DFT-r2SCAN gives the nitrogen vacancy with an added hydrogen atom near the interface of Al2O3 deposited on GaN(0001) (4.1 Å from the Al2O3/Ga-face GaN(0001) interface (interface 1), on the GaN side) (remark: one site in one model; the passivant doesn't stay bonded at the defect; the same calculation in HSE06 missed its lab check) a Fermi level position above the GaN VBM where the stable charge state changes between +2 and 0 of 1.58 eV. DFT-r2SCAN predicts that a Ga vacancy with added H near the interface of SiO2 on the polar faces of GaN (3.3 Å from the SiO2/Ga-face GaN(0001) interface (interface 1), on the GaN side) (remark: one site in one model; one charge is only metastable; the defect moves or rebonds away from this site; a broken-symmetry spin state; the same calculation in HSE06 missed its lab check) has a Fermi level position above the GaN VBM where the stable charge state changes between +2 and +1 of -0.80 eV.